Calculated properties

isolated system of one neutral argon atom and one neutral lanthanum atom, lowest electronic state found, relative to the separate atoms by scalar-relativistic PBE0 (remark: not checked against measurements) => interaction energy at a separation of 3.25 Å 0.084 eV, interaction energy at a separation of 3.5 Å 0.051 eV
isolated system of one neutral copper atom and one neutral strontium atom, lowest electronic state found, relative to the separate atoms by scalar-relativistic PBE0 (remark: not checked against measurements) => interaction energy at a separation of 2 Å 1.053 eV, interaction energy at a separation of 2.2 Å -0.183 eV, interaction energy at a separation of 2.4 Å -0.840 eV
an isolated pair of neutral Co and Y atoms, lowest electronic state found, relative to the separate atoms by scalar-relativistic LDA (remark: not checked against measurements) => interaction energy at a separation of 2 Å -5.209 eV
isolated system of one neutral helium atom and one neutral fluorine atom, lowest electronic state found, relative to the separate atoms by scalar-relativistic r2SCAN (remark: not checked against measurements) => interaction energy at a separation of 2 Å 0.048 eV, interaction energy at a separation of 2.2 Å 0.015 eV